First-principles data

VSi2 contact to AlAs(001) by r2SCAN -> interfacial energy per unit area (γ_int) 1.95 J/m²
GdSi contact to SiGe(110) by r2SCAN -> interfacial energy per unit area (γ_int) 0.783 J/m²
Al contact to InAs(110) by r2SCAN -> interfacial energy per unit area (γ_int) 0.651 J/m²
Au contact to CdS(10-10) by r2SCAN -> interfacial energy per unit area (γ_int) 0.776 J/m²
Ti on InAs(001) by r2SCAN -> interfacial energy per unit area (γ_int) -0.983 J/m²
Sb contact to BeTe(110) by r2SCAN -> interfacial energy per unit area (γ_int) 0.718 J/m²
VSi2 on Si(001) by r2SCAN -> interfacial energy per unit area (γ_int) 1.69 J/m²
Mo3Si contact to AlP(110) by r2SCAN -> interfacial energy per unit area (γ_int) 1.55 J/m²
YSb contact to Ga2AsSb(001) by r2SCAN -> interfacial energy per unit area (γ_int) 0.675 J/m²
Pt contact to InP(100) by r2SCAN -> interfacial energy per unit area (γ_int) -0.884 J/m²
Au contact to GaP(110) by r2SCAN -> interfacial energy per unit area (γ_int) 0.666 J/m²
Ag contact to CdS(0001) by r2SCAN -> interfacial energy per unit area (γ_int) 0.657 J/m²